rSCAN gives a neutral Si vacancy (site 1 of 4) in Si6C5Ge (space group R3) (24-atom cell) (remark: doubtful: the moment doesn't fit the electron count, so bands are partly filled on this k-mesh) a net spin moment of the cell of 1.723 μB and a largest spin moment on one atom of 0.163 μB.
r²SCAN gives the (010) surface of In2Ga3As5 (space group Cm) (4.1 Å film) an electron affinity of 3.5 eV.
PBE gives indium monobismuthide (InBi) (space group No. 194) a formation energy of 0.1 eV/atom.
PBE predicts that Al3BP4 (space group No. 215) has a density of 2.440 g/cm³, a mean distance to the nearest neighbour of 2.178 Å, a lattice constant a of 5.275 Å, a mean distance from Al to its 4 nearest neighbours of 2.367 Å and a mean distance from B to its 4 nearest neighbours of 2.064 Å.
HSE06 predicts that the AlInO3 (100) surface (space group No. 12) (12.8 Å film) has a calculated smallest direct gap of 3.992 eV.
r²SCAN predicts that the GaInNAs (11-20) surface (space group No. 156) (7.5 Å film) has a surface energy of 0.6 J/m2.
r²SCAN gives a neutral vacant nickel site (site 1 of 2) in Ni3CoTi2Si6 (space group No. 38) (24-atom cell) (remark: doubtful: the average over energy may be far from the value at the Fermi level itself, and can even change the other way) a density of states within about 0.4 eV of the Fermi level of 0.331 states/eV per atom.
PBE gives a (10-10) slab of tantalum(III) nitride (TaN) (about 8 Å thick, with Zr for the outermost Ta) a work function of 3.4 eV.
PET-OMAD-S (machine-learned potential) gives the Al2SrSi2 (11-20) surface (space group No. 164) (12.5 Å film) a surface energy of 0.9 J/m2.
RPBE predicts that the (11-20) surface of potassium bismuth disulfide (KBiS2) (space group No. 166) (6.1 Å film) has an ionization energy of 4.0 eV.
PET-OMat-S (machine-learned potential) predicts that Al3NiRhIr (space group No. 99) has a formation energy of -0.9 eV/atom.
PBE predicts that arsenic at the silicon position (site 8 of 8) in GeSi2 (space group No. 8) (1 in 16) (remark: doubtful: it includes the strain energy of another functional's geometry) has a substitution energy of 0.5 eV.